Simulation summary

| Formula | Symmetry | Case | Functional | Remark | Result |
|---|---|---|---|---|---|
| W3Mo2 | Fmmm | -0.75% uniaxial strain along [001] | r2SCAN | doubtful | strain energy 1.012 meV/atom |
| HgZnCd4Se5Te | Cm | -1.5% uniaxial strain along [001] | PBEsol | - | strain energy 0.843 meV/atom; uniaxial tensile stress (negative in compression) -0.581 GPa |
| InRhRuHf | P-43m | +3% biaxial strain in the (111) plane, other dimensions held | PBEsol | - | strain energy 39.16 meV/atom; average in-plane stress (σxx + σyy)/2 (tensile > 0) 12.18 GPa |
| RbTaP2O8 | C2/m | +0.5% uniaxial strain along [001] | r2SCAN | - | strain energy -0.060 meV/atom; uniaxial tensile stress (negative in compression) 0.170 GPa |
| Bi2Ge2O7 | Fd-3m | -1.2% uniaxial strain along [001] | PET-OMAD-S+D3(BJ) (machine-learned potential) | - | strain energy 1.147 meV/atom; uniaxial tensile stress (negative in compression) -2.604 GPa |
| B6NP5 | Pmm2 | +3% biaxial strain in the (001) plane, other dimensions held | PET-MAD-S 1.6 (machine-learned potential) | - | strain energy 25.54 meV/atom; average in-plane stress (σxx + σyy)/2 (tensile > 0) 12.01 GPa |
| 51R-SiC | R3m | +2.4% uniaxial strain along [0001] | r2SCAN | - | strain energy 10.13 meV/atom; uniaxial tensile stress (negative in compression) 12.99 GPa |
| PtRbCsH4 | I-4m2 | +2% uniaxial strain along [100] | PET-OMAD-S (machine-learned potential) | - | strain energy 0.305 meV/atom; uniaxial tensile stress (negative in compression) 0.226 GPa |
| Fe5Hf | F-43m | +2% biaxial strain in the (001) plane | PET-OMat-S (machine-learned potential) | - | strain energy 7.449 meV/atom; average in-plane stress (σxx + σyy)/2 (tensile > 0) 4.532 GPa |
| Al2HfF8 | C2/m | -2% biaxial strain in the (010) plane | SevenNet-0 (machine-learned potential) | - | strain energy 4.823 meV/atom; average in-plane stress (σxx + σyy)/2 (tensile > 0) -2.872 GPa |
| InCd3 | Pm-3m | +1.6% biaxial strain in the (001) plane | r2SCAN | doubtful | strain energy 1.742 meV/atom |
| SrGe2I6 | C2/m | -1% biaxial strain in the (001) plane | rev-vdW-DF2 | - | strain energy 0.652 meV/atom; average in-plane stress (σxx + σyy)/2 (tensile > 0) -0.256 GPa |
| Ga3Ir2Mg2 | C2/m | -1.2% biaxial strain in the (001) plane | r2SCAN | doubtful | strain energy 2.360 meV/atom |
| pyrochlore Sn2Gd2O7 | - | +1.8% shear strain between [110] and [001] | rigid-ion Morse (force field) | - | strain energy 1.171 meV/atom; tangential stress 1.555 GPa |
| β-W | - | -1.5% uniaxial strain along [110] | r2SCAN | - | strain energy 3.941 meV/atom; uniaxial tensile stress (negative in compression) -5.133 GPa |
| Pt3Nb | Pm-3m | -1.5% uniaxial strain along [001] | MACE-MPA-0 (machine-learned potential) | - | strain energy 2.120 meV/atom; uniaxial tensile stress (negative in compression) -2.826 GPa |
| TaScBa2O6 | P4/mmm | -1% uniaxial strain along [001] | PBEsol | - | strain energy 1.187 meV/atom; uniaxial tensile stress (negative in compression) -2.547 GPa |
| Ba2BiTaO6 | C2/m | +1.5% uniaxial strain along [001] | LDA | - | strain energy 1.926 meV/atom; uniaxial tensile stress (negative in compression) 2.723 GPa |
| PtMo3S7Te | Pm | +2.4% uniaxial strain along [100] | rev-vdW-DF2 | - | strain energy 4.796 meV/atom; uniaxial tensile stress (negative in compression) 3.272 GPa |
| ordered Si0.5Sn0.5 | P3m1 | -2.25% biaxial strain in the (0001) plane | GFN1-xTB (tight binding) | - | strain energy 9.332 meV/atom; average in-plane stress (σxx + σyy)/2 (tensile > 0) -2.471 GPa |
| GeSi5 | P3m1 | -2.4% uniaxial strain along [11-20] | LDA | - | strain energy 6.165 meV/atom; uniaxial tensile stress (negative in compression) -3.845 GPa |
| Zr4MoHfN6 | Pm | +2.4% uniaxial strain along [001], other dimensions held | MACE-MPA-0 (machine-learned potential) | - | strain energy 7.688 meV/atom; uniaxial tensile stress (negative in compression) 8.403 GPa |
| ordered ScSe0.2S0.8 | Immm | -0.5% uniaxial strain along [100] | PET-OMAD-S (machine-learned potential) | - | strain energy 0.134 meV/atom; uniaxial tensile stress (negative in compression) -0.489 GPa |
| ZrY2CaO6 | R3 | +2.25% shear strain between [0001] and [11-20] | PBEsol | - | strain energy 1.359 meV/atom; tangential stress 1.400 GPa |
| CrGa2TeO8 | Cmmm | +2.4% biaxial strain in the (001) plane, other dimensions held | PBEsol | doubtful: two programs disagree under PBEsol | strain energy 5.434 meV/atom |
| delafossite AgInO2 | - | +2.25% shear strain between [1-100] and [11-20] | r2SCAN | - | strain energy 1.339 meV/atom; tangential stress 1.194 GPa |
| K2Cs4SbP | P-6m2 | +2% uniaxial strain along [0001] | PBEsol | - | strain energy 1.007 meV/atom; uniaxial tensile stress (negative in compression) 0.359 GPa |
| wurtzite CdSe | P63mc | +1.2% uniaxial strain along [1-100] | Stillinger-Weber (force field) | - | strain energy 0.997 meV/atom; uniaxial tensile stress (negative in compression) 0.964 GPa |
| Ga2Al2In2Te5Se | Cm | +1.5% uniaxial strain along [010] | r2SCAN+D3(BJ) | - | strain energy 1.308 meV/atom; uniaxial tensile stress (negative in compression) 0.892 GPa |
| CeCoSb2 | P4/nmm | +1.6% biaxial strain in the (110) plane, other dimensions held | PET-OMat-S (machine-learned potential) | - | strain energy 5.672 meV/atom; average in-plane stress (σxx + σyy)/2 (tensile > 0) 2.364 GPa |
| SnPbO3 | C2/m | +1.5% biaxial strain in the (001) plane, other dimensions held | rev-vdW-DF2 | - | strain energy 4.157 meV/atom; average in-plane stress (σxx + σyy)/2 (tensile > 0) 2.991 GPa |
| K2Na4I5Cl | C2/m | +3.6% shear strain between [010] and [001] | r2SCAN | doubtful: the cell may not be fully relaxed | strain energy 1.147 meV/atom |